DFT results

formula	case	method	smallest interatomic distance between non-bonded adsorbate C and surface Ru atoms [Å]
MgCp2 adsorbed on Ru(0001), with a full layer of H in fcc hollows	coverage 0.99 per nm², intact	r²SCAN+rVV10	3.60